Simulation summary

crystal & symmetry & system & functional & remark & result \\
\hline
NiPdFe & Cmcm & - & PET-OMat-S (machine-learned potential) & - & lowest zone-center optical phonon frequency (negative if imaginary) 144.9 cm-1 \\
elemental nitrogen & C2221 & under 1.5 GPa pressure & HSE06+D3 & - & atomic volume 17.4 Å^3/atom \\
TiNbRh6In4 & Fmmm & - & r²SCAN & - & lattice constant a 6.235 angstrom; cell length b 6.242 angstrom; c-axis length 20.09 angstrom; density 10.34 g/cc; mean nearest-neighbour distance 2.720 angstrom \\
TlSeO2F & P21/m & - & PBEsol & doubtful & electron effective mass m* 0.81 m_0 \\